densified amorphous SiO2, one Ar atom, at one cell's bottleneck, in a ring of 8 Si and 8 O atoms, centred 1.71 Å from the nearest atom of the undisturbed glass, closest contact Ar to O 2.52 Å | r2SCAN+rVV10 (remark: not checked against measurements; the glass is a bond-switching model) | barrier to permeation (highest point of the easiest path through the glass, relative to the free gas): 2.02 eV | barrier to diffusion (highest point of the easiest path through the glass, relative to the lowest site): 2.17 eV | zero-point correction to the barrier to permeation: 0.03 eV
amorphous TiO2, one H2O molecule, at one cell's bottleneck, centred 2.04 Å from the nearest atom of the undisturbed glass, closest contact H to O 1.59 Å | PBE0-D3(BJ) on r2SCAN+rVV10 geometries (remark: not checked against measurements; a learned potential made the glass; for the intact gas, which may also react with the glass; the gas only turns or shifts at the saddle; a lower path may be missing) | barrier to permeation (highest point of the easiest path through the glass, relative to the free gas): 1.59 eV | barrier to diffusion (highest point of the easiest path through the glass, relative to the lowest site): 2.11 eV
hydrogenated a-SiCN containing 21 atom % H (Si<sub>46</sub>N<sub>32</sub>C<sub>26</sub>H<sub>28</sub> supercell), one NH3 molecule, at one cell's bottleneck, in a ring of 9 Si, 4 C and 5 N atoms, centred 1.39 Å from the nearest atom of the undisturbed glass, closest contact H to H 1.69 Å | r2SCAN+rVV10 (remark: not checked against measurements; the glass is a bond-switching model; for the intact gas, which may also react with the glass) | barrier to permeation (highest point of the easiest path through the glass, relative to the free gas): 1.86 eV | barrier to diffusion (highest point of the easiest path through the glass, relative to the lowest site): 2.45 eV | zero-point correction to the barrier to permeation: 0.15 eV
methylated silica glass (SiCOH) with three Si atoms for every two methyl groups (simulation cell Si<sub>27</sub>C<sub>18</sub>O<sub>45</sub>H<sub>54</sub>), one Ar atom, at one cell's bottleneck, centred 1.77 Å from the nearest atom of the undisturbed glass, closest contact Ar to H 2.46 Å | r2SCAN+rVV10 (remark: not checked against measurements; the glass is a bond-switching model; what the saddle joins is unconfirmed; the top is approximate, as no saddle converged) | barrier to permeation (highest point of the easiest path through the glass, relative to the free gas): 0.15 eV | barrier to diffusion (highest point of the easiest path through the glass, relative to the lowest site): 0.37 eV | zero-point correction to the barrier to permeation: 0.01 eV